ZrNbO₄ (space group P4̄m2, tetragonal), V_{O}× (next to 2 Nb), 24-atom simulation cell, with respect to the elemental phases by PBE => formation energy 4.36 eV
trirutile-type MgBi₂O₆ (100), slab thickness = 4.9 Å by LDA (remark: doubtful: it includes the strain energy of another functional's geometry) => surface energy 1.31 J/m2